compound  symmetry  system  method  remark  surface formation energy [J/m²]
Ba3RbO2  P2_1/m, #11  (1 0 1) surface  r²SCAN  -  0.13
Te4S  C2, #5  (1 0 -2) surface  r2SCAN+rVV10  -  0.21
MgBa3Te2S3  P6_3/m, #176  (21-30) surface  r²SCAN  -  0.35
Al6Ba3Si2O16  C2, #5  (0 0 1) surface  r²SCAN  -  1.05
Ba2C3  I-43d, #220  (3 2 1) surface  r²SCAN  perhaps lowered by a distortion  0.55
Sc2Cu3TlS5  Cmcm, #63  (1 3 0) surface  r²SCAN  -  0.40
pyrochlore-type tungsten(VI) oxide  -  (3 1 1) surface  r²SCAN  may be polar  0.82
ordered BiSb0.5As0.5  Fd-3m, #227  (3 1 1) surface  r2SCAN+rVV10  -  0.41
Sn2Cu2SrTe4  Cm, #8  (1 1 0) surface  r2SCAN+rVV10  -  0.37
Cd3PI2  P-3m1, #164  (0001) surface  r2SCAN+rVV10  -  0.10
PtCaSi  P2_13, #198  (1 0 0) surface  r²SCAN  -  1.35
In2CdSiTe4  I-42m, #121  (3 1 0) surface  r²SCAN  -  0.14
Bi8Sm  P-3m1, #164  (0001) surface  r2SCAN+rVV10  perhaps lowered by a distortion  0.34
AlCaSi  Pnma, #62  (0 0 1) surface  r²SCAN  -  0.57
AlBe3Co4  Im-3m, #229  (1 0 0) surface, non-spin-polarized  r²SCAN  -  2.69
Pb2SrGe2O7  R-3c, #167  (11-20) surface  r²SCAN  -  0.63
AlNa2KF6  R3, #146  (10-14) surface  r²SCAN  -  0.55
Ta2HfAs2Se  P-6m2, #187  (10-12) surface  r²SCAN  -  1.51
Sc4Nd3CaTe8  P6_3mc, #186  (10-12) surface  r²SCAN  -  0.69
Al2NiZr3N  Fd-3m, #227  (2 1 1) surface, non-spin-polarized  GGA-PBEsol  -  2.21
SnNiSe  P2_13, #198  (2 1 0) surface, non-spin-polarized  r2SCAN+rVV10  -  0.92
BiBaK  F-43m, #216  (2 1 1) surface  r²SCAN  -  0.44
Al2Re  I4/mmm, #139  (0 0 1) surface  r²SCAN  -  1.36
YTlTe4  P4/nbm, #125  (0 0 1) surface  r2SCAN+rVV10  -  0.28
TlGe2Te3  Imm2, #44  (0 3 1) surface  r²SCAN  perhaps lowered by a distortion  0.21
Pb3Sb4O9  R3, #146  (10-11) surface  r²SCAN  may be polar  0.43
Te5S  C2, #5  (1 0 0) surface  r²SCAN  -  0.10
Be2ZnTe3  Cc, #9  (2 2 -1) surface  r²SCAN  -  0.54
1T-molybdenum disulphide  -  (10-11) surface  r2SCAN+rVV10  perhaps lowered by a distortion  0.35
calcium metavanadate (CaV2O6)  P-3, #147  (11-21) surface  r²SCAN  -  0.43
MgY3LiAs4  R3m, #160  (0001) surface  r2SCAN+rVV10  -  0.96
GaNi8Co7  P4/mmm, #123  (1 0 0) surface  r²SCAN  -  2.28